Simulation summary

At the PBEsol in Quantum ESPRESSO on r²SCAN+rVV10 geometries level, a free-standing (011) slab of monoclinic (P21/c) ZrO2 with 6 cation layers (uncovered surfaces) (remark: not checked against measurements) shows a surface energy per unit area (mean of both faces) of 1.50 J/m2.
According to PBEsol on r²SCAN+rVV10 geometries, a vacuum-separated HfO2 (001) slab containing 4 cation planes and constructed from the antipolar orthorhombic structure (space group Pbca) (Miller indices referred to a 10.0 × 5.2 × 5.0 Å cell, clean surface) (remark: not checked against measurements) has a surface energy per unit area (mean of both faces) of 1.78 J/m2, a ΔE vs. bulk monoclinic (P21/c) of 764.1 meV per cation, a polymorph energy of the bulk from which the slab was cut, measured from the monoclinic (P21/c) bulk of 42.3 meV per cation and a size of the vacuum-level shift from one face to the other of 0.00 eV.
At the r²SCAN on r²SCAN+rVV10 geometries level, a free-standing (110) film of 8 cation layers cut from monoclinic (P21/c) Hf0.5Zr0.5O2 (Hf and Zr in alternate planes, at -3% biaxial strain, bare) (remark: not checked against measurements) shows a surface energy per unit area (mean of both faces, relative to the equally strained crystal) of 1.74 J/m2, a ΔE vs. unstrained bulk m-phase (P21/c) of 573.1 meV per cation, an energy of the equally strained parent crystal relative to the unstrained bulk monoclinic (P21/c) phase of 85.1 meV per cation and a size of the vacuum-level shift from one face to the other of 0.06 eV.
At the r²SCAN+rVV10 on rescaled PBEsol geometries level, the (301) surface plane of ruthenium aluminide (RuAl) in Pm-3m (unreconstructed, vicinal to Al-ended (100), lowest-energy edge termination in PBEsol at midway chemical potentials, whose least coordinated atom is Al with 6 neighbours, with 0.5 more Al atoms per period than the crystal and its terraces would have) (remark: not checked against measurements) shows a surface energy per unit area (chemical potentials midway between the pure elements' limits) of 2.05 J/m2.